Simulation summary

Within harmonic transition-state theory on RPBE//rev-vdW-DF2, the reaction Ru(CH2CHCHCH2)(PhEt)* + O* → Ru(CH2CHCHCH2)* + cyclo[C(CH2CH3)(O)CHCHCHCHCH]* on Ru(0001) (PhEt: ethylbenzene) (remark: a bond is so stretched that an adsorbate may be little more than its pieces; the saddle is only one stage's, and another may be higher; a lower path, on which other bonds change too, may exist; the barrier may be far too high, as the path may not begin at the reactant's lowest pose; the path may not begin at the reactant's pose; DFT didn't follow the whole path) is found to have a log10 of the forward rate constant in s⁻¹ (200 °C, per site at unit coverages) of -8.9, a log10 of the forward rate constant in s⁻¹ (300 °C, per site at unit coverages) of -5.2 and a log10 of the forward rate constant in s⁻¹ (400 °C, per site at unit coverages) of -2.6.